Calculations on the (0 0 1) Zr2IrZn surface (P21/m, #11) (thickness t = 12.2 Å) with r²SCAN yield a mean distance to the closest neighbouring atom of 2.676 angstrom, a slab thickness d between the centres of the outermost atoms of 10.92 angstrom and a shortest interatomic contact of 2.530 angstrom.

Calculations on the (1 0 0) LaYBi surface (I4/mmm, #139) (thickness t = 8.9 Å) with HSE yield a near-Fermi-level density of states (DOS, window half-width ≈ 0.2 eV) of 0.935 states/eV per atom.

Calculations on Nb substituting for Hf (14-fold site) in Hf5Fe2Au (I4/mcm) (1 in 20) with r2SCAN+SOC yield a near-Fermi-level density of states (DOS, window half-width ≈ 0.4 eV) of 0.833 states/eV per atom.

With HSE, we obtain for a (100) film of Au4Cu5Zn (about 13 Å thick, orientation given in the ordered crystal's axes, with mercury in place of the outermost gold) a work function Φ of 4.17 eV.